DFT results

Crystal  System  Method  Remark  Result
Mo(110), with half a layer of O in threefold hollows (2×1)  N atom (in C4H10N; bonded to 2 C, and to 2 Mo of the surface) of reacted Hf(NEt2)4 (split into C12H30HfN3 (on O) and C4H10N (on Mo)), coverage 0.55 per nm²  r2SCAN+rVV10  other products may be lower  shortest N-C bond distance 1.49 Å; largest bonded N–C distance 1.50 Å; minimum N–Mo bond distance to the substrate 2.15 Å; max. N-Mo bond length (adsorbate-substrate) 2.26 Å; vertical position with respect to the top non-H surface atom prior to adsorption 0.8 Å
clean hexagonal 4H-SiC(11-20)  N atom (bonded to 2 C, and to Si of the surface) of intact adsorbed pyridine, adsorbed at an areal density of 0.93/nm²  r2SCAN+rVV10  -  shortest N-C bond distance 1.48 Å; largest bonded N–C distance 1.49 Å; N–Si bond length to the surface 1.76 Å; vertical position with respect to the top non-H surface atom prior to adsorption 1.1 Å